First-principles data

DFT-r2SCAN gives CrNi$_6$As [#123] an energy of formation of -0.07 eV per atom.

DFT-HSE06 predicts that In$_2$Al$_2$NAs$_3$ [#38] (+2.25% shear strain between [100] and [001]) (remark: doubtful: the average over energy may be far from the value at the Fermi level itself, and can even change the other way) has a density of states within about 0.2 eV of the Fermi level of 0.060 states/eV per atom.

PET-MAD-S 1.6 (machine-learned potential) gives MgLi$_2$SiS$_2$Se$_2$ [#42] an energy relative to the C2 order of 4.883 meV/atom.

AM05+SOC gives Sc$_3$CoZn$_2$ [#123] a density of states within about 0.2 eV of the Fermi level of 0.818 states/eV per atom and a largest spin moment on one atom of 0.004 μB.

AM05 predicts that V$_2$Ru$_4$ZnSi [#129] (+4.5% biaxial strain in the (100) plane) has a density of states within about 0.4 eV of the Fermi level of 0.439 states/eV per atom.

PET-OMAD-S (machine-learned potential) predicts that In$_2$GaAlAs$_4$ [#156] (on the lattice of In2GaAlP4) has an elastic constant C44 of 20.89 GPa, a Poisson's ratio (Hill average) of 0.393, a longitudinal speed of sound in a polycrystal of 4.704 km/s, a transverse speed of sound in a polycrystal of 1.974 km/s and an elastic Debye temperature of 234.3 K.

DFT (LDA) gives C$_5$H$_6$IN$_3$O$_2$ [#19] (at 0.5 GPa) a mean electron mass of 6.51 electron masses.

optPBE-vdW predicts that BrI [Cmcm] (-3% biaxial strain in the (001) plane, other dimensions held) (remark: doubtful: it relaxed to a cell whose proportions differ from the given one's by over 8%) has a mean electron mass of 0.77 electron masses.

DFT-PBEsol gives CuAu$_2$Sn$_4$ [#166] a bulk modulus of 84 GPa.

r2SCAN+rVV10 predicts that strontium indate (SrIn$_2$O$_4$) [#166] has a lattice constant a of 3.739 Å, a lattice constant c of 27.43 Å, a density of 5.719 g/cm³ and a mean distance to the nearest neighbour of 2.118 Å.

r2SCAN+rVV10 predicts that VPtS$_3$Se [#6] has a density of 6.064 g/cm³, a mean distance to the nearest neighbour of 2.350 Å, a lattice constant a of 5.725 Å, a lattice constant b of 3.492 Å, a lattice constant c of 5.771 Å and a β of the conventional cell of 92.03 °.

DFT-r2SCAN predicts that MgErNi$_4$ [#216] has a density of states within about 0.2 eV of the Fermi level of 0.760 states/eV per atom, a spin polarisation near the Fermi level of -24.77 % and a largest spin moment on one atom of 2.861 μB.

HISS predicts that Ni$_7$PdAl$_4$ [#6] has a density of states within about 0.4 eV of the Fermi level of 0.337 states/eV per atom.

HSE06@PBE predicts that Cd$_2$Sn$_2$SiO$_8$ [#12] (at 10 GPa) (remark: doubtful: the cells may differ in a second way, such as a distortion that only some of them made, so their differences needn't come from the stated change) has a computed band gap of 2.72 eV.

DFT-PBEsol gives Zr6AuSn [Pm-3] a Poisson's ratio (Hill average) of 0.271, a longitudinal speed of sound in a polycrystal of 4.920 km/s, a transverse speed of sound in a polycrystal of 2.758 km/s and an elastic Debye temperature of 332.4 K.

DFT-PBEsol gives NaFeP [P4/nmm] a volume of 15.8 Å³ per atom.

DFT-HSE06 predicts that Pd$_3$InSn$_2$ [#187] has a computed band gap of 0.00 eV.

DFT-r2SCAN gives CaAgAl$_4$Ge$_2$ [#166] a volume of 20.4 Å³ per atom.

HSE06+D3 predicts that selenium(IV) oxide (SeO$_2$) [#19] (+3.6% shear strain between [100] and [001]) has a mean distance to the nearest neighbour of 1.670 Å, a shortest distance from O to its first shell of neighbours of 1.613 Å and a longest distance from O to its first shell of neighbours of 1.841 Å.

vdW-DF2 predicts that TiNi$_3$SiGe [#187] (at 2 GPa) has a density of states within about 0.2 eV of the Fermi level of 0.774 states/eV per atom.

HSE06+D3 gives Sn$_2$PtS$_3$Se$_3$ [#156] (-1.6% biaxial strain in the (0001) plane) a computed smallest direct gap of 1.941 eV, an energy relative to the unstrained cell of 6.439 meV/atom and a mean in-plane stress, positive in tension of -2.797 GPa.

PET-OMat-S (machine-learned potential) predicts that SrIrNi [Imma] has a lowest optical phonon at the zone centre (negative if imaginary) of 42.53 cm⁻¹.

PET-OMat-S (machine-learned potential) predicts that VMoSiC$_3$ [#156] has a volume of 11.6 Å³ per atom.

vdW-DF-cx predicts that Au$_3$In [#59] (+0.75% biaxial strain in the (001) plane) has a density of states within about 0.2 eV of the Fermi level of 0.313 states/eV per atom.

PET-OMat-S (machine-learned potential) gives BaPbSn$_2$O$_6$ [#38] (+1% biaxial strain in the (001) plane) an energy relative to the unstrained cell of 1.972 meV/atom and a mean in-plane stress, positive in tension of 2.160 GPa.

DFT (LDA) gives HfRuI$_6$ [#162] a volume of 32.9 Å³ per atom.

DFT-r2SCAN predicts that Sc$_2$VPO$_8$ [#119] (at 6 GPa) has a mean electron mass of 1.57 electron masses.

DFT-r2SCAN predicts that Cu2HgGeSe2Te2 [Amm2] (+3.6% uniaxial strain along [100]) has a lattice constant a of 8.809 Å, a lattice constant b of 8.512 Å, a lattice constant c of 11.19 Å, a density of 6.438 g/cm³, a mean distance to the nearest neighbour of 2.521 Å and a shortest distance from Cu to its first shell of neighbours of 2.421 Å.

SevenNet-l3i5 (machine-learned potential) gives MnNi$_{15}$ [#221] an elastic constant C11 of 180.4 GPa, an elastic constant C12 of 221.8 GPa and an elastic constant C44 of 146.3 GPa.

DFT-PBEsol predicts that Ag$_4$Bi [#12] has an elastic Debye temperature of 166.8 K.

DFT-PBEsol predicts that HfNiAl [P-62m] (-2.4% uniaxial strain along [1-100]) has a volume of 15.2 Å³ per atom.

WC gives Li$_6$AsSb [#187] a hole mass (harmonic mean over directions) of 0.395 m_e, a shear modulus (Hill average) of 27.48 GPa, a Young's modulus (Hill average) of 64.04 GPa, an elastic constant C11 of 80.24 GPa and an elastic constant C12 of 17.07 GPa.